Calculated properties

Cr8Mo in #139, (101) face, film thickness 8.1 Å
functional: PBEsol
DOS near E_F (about ±0.2 eV): 1.073 states/eV per atom

CoRh in #10, (001) face, film thickness 12.6 Å
functional: r2SCAN
DOS near E_F (about ±0.2 eV): 1.022 states/eV per atom
spin polarisation in the vicinity of the Fermi level: -45.52 %
highest spin moment of any atom: 2.135 Bohr magnetons

Ni4CaSi2 in #136
functional: PBEsol
elastic modulus C33: 237.4 GPa
elastic modulus C44: 95.29 GPa
Poisson's ratio (Voigt–Reuss–Hill average): 0.299
longitudinal wave speed c_L in a polycrystal: 6.431 km/s
speed of sound (shear waves, polycrystal): 3.442 km/s
Debye temperature from elastic constants: 486.4 K

Li6UO6 (hexalithium uranate) in #166, (10-11) face, film thickness 10.3 Å
functional: PBEsol
ionization potential: 4.7 eV

ZnRh2Y2 in #71, (100) face, film thickness 10.2 Å
functional: optB88-vdW
remark: doubtful: it includes the strain energy of another functional's geometry
surface energy per unit area: 1.7 J/m2

InAl2As3 in P3m1, Ge substituting for As (site 2 of 6), 1 in 24
functional: PBEsol
remark: doubtful: the moment doesn't fit the electron count, so bands are partly filled on this k-mesh
net magnetic moment of the simulation cell (spin only): 0.519 Bohr magnetons
highest spin moment of any atom: 0.040 Bohr magnetons

PdNb8 in #139
functional: r2SCAN-L
DOS near E_F (about ±0.4 eV): 0.945 states/eV per atom

SrAlSiH in P3m1, (11-20) surface, 12.6 Å film
functional: r2SCAN
surface energy per unit area: 1.0 J/m2

HfSiO4 in I41/amd, Al substituting for Si, 25% Al
functional: mBJ
net magnetic moment of the simulation cell (spin only): 1 Bohr magnetons
highest spin moment of any atom: 0.216 Bohr magnetons

Ni4Zr3Si2Ge2 in #8
functional: PBEsol
formation enthalpy: -0.9 eV atom⁻¹

NaCl-type neptunium monosulfide, (001) face, film thickness 8.1 Å
functional: HSE06
magnetization M: 2.0 μ_B/atom

MoNiCu in P-6m2
functional: HSE06
remark: doubtful: it includes the strain energy of another functional's geometry
formation enthalpy: 0.2 eV atom⁻¹